First-principles data

According to r²SCAN, a neutral V_O center in KLiWO4·H2O (space group Pbca, orthorhombic) (Wyckoff position 8c at (0.14, 0.61, 0.45), O-rich limit) has a defect formation enthalpy ΔH_f of 3.68 eV. At the HSE06 level, a vacancy of O next to interstitial H in MgO (space group Fm-3m) (remark: the atom fills the vacancy) shows a (3+/+) CTL above the VBM of 0.80 eV and a (3+/+) CTL below the CBM of 5.74 eV. According to r2SCAN with HSE06 band edges, Cl on O's site in Mg4ZnO5 (space group C2/m) (site 4i at 0.4 0 0.1, in the growth that favours it most) (remark: further charges may be stable) has a charge-state +1 formation energy (E_F at the VB maximum) of -0.12 eV. At the r2SCAN on a learned potential's paths level, diffusion of interstitial barium in Ba2Bi2O5 (space group P21/c, monoclinic) (ion charge: 2, path: the easiest that leads in all three directions) shows a migration barrier E_m for 3D percolation of 0.84 eV. According to r²SCAN, the O6RuSr3 (10-11) surface (space group R-3, rhombohedral) (SrO termination above O) has an electron work function of 3.61 eV. According to r2SCAN with HSE06 band edges, a Li_Mg center in Mg3Nb2O8 (space group Cmce, orthorhombic) (site 8e, (x, y, z) = (0.25, 0.13, 0.25), μ limit with the lowest defect E_form) (remark: further charges may be stable) has a formation energy (E_F = E_g/2) of 0.25 eV. At the r2SCAN with HSE06 band edges level, Se on O's site in Y2Hf2O5Se2 (space group I4/mmm) (site 2a at 0 0 0, in the growth that favours it most) shows a formation energy (E_F = E_g/2) of 1.37 eV. At the r2SCAN+rVV10 with HSE06 band edges level, a Se_i center in zinc-blende MgSe (space group F-43m, cubic) shows a zero-phonon line energy E_ZPL for capture of an electron by the defect with charge +1 of 2.99 eV, a reorganization energy for electron capture by the q = +1 defect of 0.42 eV, an average phonon energy for electron capture in charge state +1 of 33 meV, a lower-bound estimate of the Huang–Rhys parameter S for electron trapping in charge state +1 of 12.7, a classical nonradiative multiphonon (NMP) barrier for electron capture in charge state +1 of 3.92 eV and a peak emission energy E_em for electron capture at charge +1 (if radiative) of 2.57 eV. At the r²SCAN level, the MgY3Zn4 (0001) surface (space group R-3m, rhombohedral) (a half layer of Mg termination above Zn) shows a surface energy σ of 1.19 J/m2. At the r2SCAN with HSE06 band edges level, O vacancy in kyanite (Al2SiO5) (space group P-1) (site 2i at 0.44 0.72 0.94) (remark: further charges may be stable) shows a (2+/+) CTL above the VBM of 2.66 eV, a (2+/+) CTL below the CBM of 5.04 eV, a (+/0) CTL above the VBM of 3.30 eV and a (+/0) CTL below the CBM of 4.40 eV. At the r2SCAN with HSE06 band edges level, a F_i center in AgBaFSe (space group P4/nmm, tetragonal) shows a number of unpaired spins in charge state 0 of 1 and a number of unpaired spins in charge state -1 of 0.00. According to r2SCAN with HSE06 band edges, O vacancy in Ba3MoO6 (space group C2/m) (site 4i at 0.3 0 0.2) (remark: further charges may be stable; The perfect crystal gains by a distortion that a defect or a carrier set off in another calculation, so it is probably unstable at 0 K, and these numbers are for the undistorted form) has a zero-phonon transition energy for hole capture by the q = +1 defect of 3.08 eV, a Franck–Condon shift for hole capture at charge +1 of 0.70 eV, an avg. phonon energy (h⁺ capture at q = +1) of 81 meV, a lower limit of the Huang-Rhys parameter for hole capture at q = +1 of 8.7, a classical activation energy for non-radiative capture of a hole by the defect with charge +1 of 2.02 eV and a peak photon energy emitted if hole capture by the +1 charge state is radiative of 2.38 eV. According to HSE06, La on Ca's site next to Y on Ca's site in CaF2 (space group Fm-3m) (remark: the host may rearrange around La_Ca–Y_Ca(-1); the host may rearrange around Y_Ca(-1)) has a binding energy E_b for (La_Ca-Y_Ca)′ formed from La_Ca^× + Y_Ca′ (energy cost of separating the pair) of 1.23 eV. At the HSE06 level, a N_S center in Hg2MgS3 (space group Imm2, orthorhombic) (2b site (0, 0.5, 0.27)) (remark: further charges may be stable) shows a (3+/2+) CTL above the VBM of 0.40 eV, a (3+/2+) CTL below the CBM of 1.13 eV, a (2+/−) CTL above the VBM of 0.63 eV and a (2+/−) CTL below the CBM of 0.91 eV. At the r2SCAN+rVV10 with HSE06 band edges level, a V_N center in C3H12NNaO8P2 (space group P-1, triclinic) (in equilibrium with the host's decomposition products) (remark: further charges may be stable) shows a formation energy (E_F = E_g/2) of 0.22 eV. According to r2SCAN+rVV10 with HSE06 band edges, a C_As center in As2GeK2 (space group Ibam, orthorhombic) (Δμ at the growth limit of lowest defect ΔH_f) has a charge-state +2 formation energy (E_F at the VB maximum) of 3.24 eV, a charge-state +1 formation energy (E_F at the VB maximum) of 3.25 eV, a charge-state 0 formation energy (E_F at the VB maximum) of 3.06 eV and a charge-state -1 formation energy (E_F at the VB maximum) of 3.92 eV.